Calculated properties

* orthorhombic strontium tin oxide SrSnO3 (#63): DFT (r2SCAN) electron effective mass for density of states calculations 0.34 m0, N_c at 300 K 5e+18 per cm³, E_CB2 − E_CB1 2.30 eV, hole effective mass 4.0 m0, hole DOS effective mass 14 m0, N_v at 300 K 1.2e+21 per cm³